Simulation summary

PBEsol on r2SCAN geometries predicts that an O vacancy (2.1 Å into the monoclinic HfO2(010) from the electrode's outer plane; nearest its centre are O at 1.6 Å, O at 2.0 Å and Hf at 2.1 Å) in a stack of monoclinic HfO2(010) slab contacted on both sides by TiN(001), with a surplus of 7.5 O atoms nm⁻² (remark: atoms' shifts narrowly missed their lab check; one small model of the interface; includes a wider rearrangement of the stack) has a defect-induced initial-state ΔEB(Ti 2p) for one atom at a distance of 3.3 Å from the defect center of 0.06 eV, a defect-induced initial-state ΔEB(Hf 4f) for one atom at a distance of 3.4 Å from the defect center of 0.48 eV, a defect-induced initial-state ΔEB(O 1s) for one atom at a distance of 3.4 Å from the defect center of 0.01 eV, a defect-induced initial-state ΔEB(N 1s) for one atom at a distance of 3.4 Å from the defect center of 0.02 eV and a defect-induced initial-state ΔEB(O 1s) for one atom at a distance of 3.5 Å from the defect center of 0.03 eV.